Calculated properties

Crystal  Theory  Remark  Result
a single Pb adatom on Au(111)  r2SCAN+rVV10  this method missed its lab check on barriers  lowest-barrier direction's hop activation energy 0.100 eV
a single Co adatom on Ir(110)  r2SCAN+rVV10  this method missed its lab check on barriers; the slab's magnetism may be an artefact  lowest-barrier direction's hop activation energy 0.660 eV; activation energy for adatom exchange with a surface atom 1.158 eV
a single N adatom on Nb(110)  DFT-PBEsol  the same calculation in r2SCAN+rVV10 missed its lab check on barriers  lowest-barrier direction's hop activation energy 1.292 eV
a single Rh adatom on Rh(111) with a quarter monolayer of S  r2SCAN+rVV10  not checked against measurements; the program warned about an electronic state; the slab's magnetism may be an artefact; the added element's arrangement is assumed  lowest-barrier direction's hop activation energy 0.546 eV
a single Zn adatom on monolayer 1T-SnS2  DFT-PBEsol  the same calculation in r2SCAN+rVV10 missed its lab check on barriers  lowest-barrier direction's hop activation energy 0.859 eV
single adatom of W on Ru(0001) with one quarter of its top-layer sites taken by Ga  RPBE  not checked against measurements; the added element's arrangement is assumed  lowest-barrier direction's hop activation energy 1.332 eV
adsorbed Ag monomer on the clean (0001) surface of beta-Si3N4  DFT-PBEsol  the same calculation in r2SCAN+rVV10 missed its lab check on barriers; it lies within the top layers, so is no ordinary adatom; the surface is metastable, as it has a lower form  lowest-barrier direction's hop activation energy 0.873 eV
one adsorbed Au atom on an W(100) substrate  DFT-PBEsol  the same calculation in r2SCAN+rVV10 missed its lab check on barriers  lowest-barrier direction's hop activation energy 0.514 eV; adatom migration barrier for hopping in the second most favorable direction 0.553 eV
single Cu adatom on Ru(1 ML, pseudomorphic)/Pt(111)  RPBE  not checked against measurements; the added element's arrangement is assumed  lowest-barrier direction's hop activation energy 0.156 eV
individual W adatom on Cu(111) in the presence of 0.25 ML of coadsorbed I  r2SCAN+rVV10  not checked against measurements; the adatom is metastable, as it's lower once it enters or rearranges the surface; it may sink or react before it hops; a lower route may have been missed; functionals disagree on its spin; the added element's arrangement is assumed  lowest-barrier direction's hop activation energy 0.437 eV
a single N adatom on monolayer WS2  rev-vdW-DF2  the same calculation in r2SCAN+rVV10 missed its lab check on barriers; the adatom is metastable, as it's lower once it enters or rearranges the surface; it may sink or react before it hops; the saddle lies beneath the surface  lowest-barrier direction's hop activation energy 1.468 eV
lone In adatom on Cl/Si(111) with every first-layer Si atom bearing one Cl  HSE06//r2SCAN+rVV10  the same calculation in r2SCAN+rVV10 missed its lab check on barriers; the program warned about an electronic state; may depend on the cell and k-mesh  lowest-barrier direction's hop activation energy 0.115 eV
single adatom of W on Mo(110) with one quarter of its top-layer sites taken by Ir  DFT-PBEsol  not checked against measurements; the added element's arrangement is assumed  lowest-barrier direction's hop activation energy 1.373 eV; activation energy for adatom exchange with a surface atom 1.659 eV
Cr/AlN(10-10) (single adatom, bare surface)  DFT-PBEsol  the same calculation in r2SCAN+rVV10 missed its lab check on barriers; assumes that the spin changes freely along the path  lowest-barrier direction's hop activation energy 0.214 eV; adatom migration barrier for hopping in the second most favorable direction 1.219 eV
a single P adatom on Al(100)  RPBE  the same calculation in r2SCAN+rVV10 missed its lab check on barriers  lowest-barrier direction's hop activation energy 0.844 eV